Formula & Symmetry & Case & Method & Remark & Surface energy per unit area [J m⁻²] \\
\hline
SrCaZnAs2 & Cmc21 & (100) surface, 8.5 Å film & PET-MAD-S 1.6 (machine-learned potential) & - & 1.01 \\
hexagonal Mg$_{3}$PtPd$_{2}$Ga$_{3}$ & P-62m, hexagonal & (10-10) surface plane, 12.0 Å film & PBEsol & - & 1.33 \\
tetragonal Hf$_{2}$RhAu$_{3}$ & P4mm, tetragonal & (110) surface plane, 9.8 Å film & HISS & doubtful: it includes the strain energy of another functional's geometry & 1.53 \\
KZnSb & P-6m2 & (11-20) surface, 9.0 Å film & r2SCAN+SOC & - & 0.47 \\